Simulation summary

formula & space group & case & method & remark & result \\
\hline
(0001) Co3Ta surface & P6_3/mmc & 8.2 Å thick & EAM (force field) & - & surface energy 2.0 J/m2 \\
Ag3Au3Mg2 & Immm & - & r2SCAN+D4 & - & volume 17 Å³/atom \\
Ga2Sc5Si & Fmmm & Mg substituting for Sc (11-fold site), sublattice concentration 1/20 & HSE06 & - & density of states within about 0.4 eV of the Fermi level 0.634 states/eV per atom \\
GaPd2Sr2 & C2/c & - & r2SCAN+SOC & - & density of states within about 0.2 eV of the Fermi level 0.298 states/eV per atom \\
Au2KRb3Sb2 & Pm & neutral vacancy on the Rb sublattice (site 3 of 3), simulation box of 32 atoms & vdW-DF2 & doubtful: the moment doesn't fit the electron count, so bands are partly filled on this k-mesh & net spin moment of the cell 0.583 μB; largest spin moment on one atom 0.039 μB \\
La2MnIr3 & R-3m & neutral La-on-Mn antisite, 24-atom cell & PBEsol & - & density of states within about 0.4 eV of the Fermi level 0.658 states/eV per atom; spin polarisation near the Fermi level -2.14 %; net spin moment of the cell 7.954 μB; largest spin moment on one atom 2.679 μB \\
AlGa3PSb3 & - & film with its surfaces parallel to the (11-20) planes, thickness t ≈ 8 Å (ordered-cell indices), As substitution at the outermost Sb sites & BEEF-vdW & - & electron affinity 4.2 eV \\
CdHgSSe & P3m1 & (11-20) surface, 6.4 Å film & LDA & - & electron affinity 4.1 eV \\
PbCa4GeO8 & Cmmm & - & r2SCAN & doubtful: the cell and its end members may not have kept one structure & energy of mixing from Ca2GeO4 and Ca2PbO4 in the I4/mmm structure 13.57 meV/atom \\
La4Au2Ag3 & P-3m1 & - & HSE06 & - & density of states within about 0.4 eV of the Fermi level 0.590 states/eV per atom \\
Cu3VS2Te2 & Cmm2 & - & SCAN0 & - & calculated band gap 2.0 eV \\
(010) SnGeSeTe surface & R3m & 10.4 Å thick & r2SCAN & - & electron affinity 4.1 eV \\
PdZr2S4 & I4_1/amd & neutral Zr-on-Pd antisite defect, relative to the pure elements, supercell of 28 atoms & r2SCAN & - & formation energy -0.9 eV \\
fergusonite lutetium tantalate & C2/c & Sb substituting for Lu, sublattice concentration 1/4 & r2SCAN & - & substitution energy 7.5 eV \\
Sc4SiTe3 & I4/mmm & I substituting for Te (site 1 of 2), 1 in 15 & HSE06 & - & density of states within about 0.4 eV of the Fermi level 0.375 states/eV per atom \\
HfSnS2Se2 & P-3m1 & - & HSE06+D3(BJ) & - & calculated widest gap near the Fermi level 0.895 eV; calculated gap between filled and empty levels 0.895 eV \\
Mg4IrCu2 & R-3m & (0001) surface, 7.0 Å film & HSE06 & - & density of states within about 0.2 eV of the Fermi level 0.551 states/eV per atom \\
Al2PAs & P-6m2 & (11-20) surface, 7.3 Å film & LDA & - & density of states within about 0.2 eV of the Fermi level 0.256 states/eV per atom \\
Ba3PdO4 & I4/mmm & - & r2SCAN & - & lattice constant a 6.394 Å; lattice constant c 7.095 Å; density 6.668 g/cm³; mean distance to the nearest neighbour 2.306 Å; mean distance from Ba to its 4 nearest neighbours 2.748 Å \\
stannite-type CZGS & - & Sn substituting for S, sublattice concentration 1/16 & MACE-MPA-0 (machine-learned potential) & - & substitution energy 2.0 eV \\
B2 RuV & Pm-3m & Pd substituting for vanadium, x_Pd = 12.5% & EV93 & - & density of states within about 0.4 eV of the Fermi level 1.354 states/eV per atom \\
Ta3CSe3 & - & atomically thin sheet & PBEsol & - & work function 4.7 eV \\
Al4Ga3N7 & R-3m & - & r2SCANh & - & calculated widest gap near the Fermi level 4.086 eV; calculated gap between filled and empty levels 4.086 eV \\
BaCoAuP & P4/nmm & (100) surface, 7.6 Å film & HSE06 & - & work function 3.2 eV \\
ScRhAs & P31m & P substituting for As (next to 6 Rh and 3 Sc), 1 in 9 & SevenNet-l3i5 (machine-learned potential) & - & substitution energy -0.9 eV \\
Pd2LaMgGe2 & - & film with its surfaces parallel to the (10-10) planes, slab thickness of about 8 Å, surface indexed in the ordered cell & HISS+SOC & - & work function 4.7 eV \\
(110) Sn4Pb2S3Se3 surface & P2/m & 10.8 Å thick & HSE06 & - & electron affinity 4.1 eV \\
ordered In0.5Ga0.5Se & C2/m & atomically thin sheet, 2 ML & HSE06+D3 & - & mean distance to the nearest neighbour 2.511 Å; height between the outermost atoms 13.68 Å; mean spacing of the layers 8.432 Å \\
IrAl3 & Cmcm & (001) surface, 8.4 Å film & PBEsol & - & density of states within about 0.2 eV of the Fermi level 0.421 states/eV per atom \\
Co3RuGe3Si & R3 & - & vdW-DF2 & - & density of states within about 0.4 eV of the Fermi level 0.607 states/eV per atom; spin polarisation near the Fermi level -19.22 %; largest spin moment on one atom 0.279 μB \\
NbAgIn2 & P4/mmm & Li substituting for Ag, 1 in 8 & SevenNet-l3i5 (machine-learned potential) & - & substitution energy -0.8 eV \\
L12 Ir3Ta & Pm-3m & Cd substituting for Ta, sublattice concentration 1/8 & r2SCAN & - & lattice constant a 3.903 Å; mean distance from the doped site to its 12 nearest neighbours 2.805 Å; change in volume per atom 0.383 % \\